HSE06-D3(BJ) on r2SCAN+rVV10 geometries gives one Cl2 molecule on free-standing monolayer h-BN with a ten-atom hole (two fused rings) whose 8 rim atoms each carry one H (the relaxed defect's two sides differ, and one is called the upper) (remark: r2SCAN+rVV10 missed its lab check on the few such cases measured; bonds of the sheet break open; the molecule pulls one of the sheet's atoms from its place; HCl comes free of the sheet; one such state, which may not be the lowest) an energy relative to the free gas (dissociated) of -2.59 eV.
r2SCAN+rVV10 gives a single Kr atom on free-standing nanoporous graphene (one hexagon of six C atoms removed, 6 pore-edge atoms substituted by O) (remark: r2SCAN+rVV10 missed its lab check on the few such cases measured) a permeation transition-state energy relative to the gas phase of 0.68 eV, an adsorption energy E$_{ads}$ in the physisorbed state (negative when bound) of -0.148 eV and a ΔE‡ for passage through the sheet from the physisorption well of 0.83 eV.
HSE06-D3(BJ) on r2SCAN+rVV10 geometries predicts that one He atom on free-standing graphene with a six-atom hole (one ring) (remark: r2SCAN+rVV10 missed its lab check on the few such cases measured; partly strain, at r2SCAN+rVV10's lattice constant) has a permeation transition-state energy relative to the gas phase of 0.070 eV and a ΔE‡ for passage through the sheet from the physisorption well of 0.090 eV.
rev-vdW-DF2 on r2SCAN+rVV10 geometries predicts that a single CO molecule on a pristine freestanding hexagonal SiO$_2$ bilayer (remark: r2SCAN+rVV10 missed its lab check on the few such cases measured; partly strain, at r2SCAN+rVV10's lattice constant) has a permeation transition-state energy relative to the gas phase of 0.77 eV, a ΔE‡ for passage through the sheet from the physisorption well of 0.87 eV and a barrier E$_b$ from the well in the pore to the highest-energy point of the transit of 0.68 eV.